Formula & Case & Method & Remark & Zn 2p3/2 core ionization energy (relative to the vacuum level of the surface with no adsorbate, calibrated using one experimental peak) [eV] \\
\hline
bare w-ZnO(10-10) & surface Zn atom (bonded to 3 O, and to O of the adsorbate; 0.1 Å above the adsorbate-free surface's top heavy atom; one of 2 alike) beside the adsorbed product of the step MoO2Cl* → MoO2* + Cl* (earlier: MoO2Cl2 dissociates at its bond to Cl), surface coverage 0.75 nm⁻² & r2SCAN ΔSCF on r2SCAN+rVV10 geometries & its lab check passed, but had no case like this; its calibration, in a metal, may not carry over; the product may have lower forms & 1026.03 \\
InGaZnO4 (amorphous, 6.9 surface OH per nm²) & surface Zn atom (bonded to 4 O; 0.8 Å below the adsorbate-free surface's top heavy atom) beside intact adsorbed MgCp2, surface coverage 0.86 nm⁻² & r2SCAN ΔSCF on r2SCAN+rVV10 geometries & its lab check passed, but had no case like this; one small patch, and a learned potential made the glass; the surface is metastable, as it has a lower form; partly dissociated, with a bond stretched by over 18%; its calibration, in a metal, may not carry over; a bond of the surface opens & 1026.19 \\